Simulation summary

Compound & Symmetry & Case & Theory & Lattice thermal conductivity [W/(m·K)] & κL (isotopically pure) [W/(m·K)] & Phonon thermal conductivity for a grain size of 100 nm [W/(m·K)] & Lattice thermal diffusivity αL [mm²/s] & Constant-volume volumetric heat capacity ρc_v [MJ/(m³ K)] & Heat-capacity-weighted relative anharmonic linewidth (% of phonon frequency) \\
\hline
Sr2CoNbO6 & Fm-3m & at 300 K & r2SCAN+U & 8.7 & 8.8 & 7.1 & 3.2 & 2.74 & 1.8 \\